Calculated properties

B on C's site with added H near the interface of SiO2 on the polar faces of 4H-SiC, 1.3 Å into the 4H-SiC from interface 1, the Si face, (0001), of 4H-SiC against SiO2 by HSE06 (remark: one site in one model; shallow levels aren't counted; its depth differs with its charge) -> stable charge state q at E_F = E_V (4H-SiC) 1 e, thermodynamically stable charge state with the Fermi level at the 4H-SiC CBM 0.00 e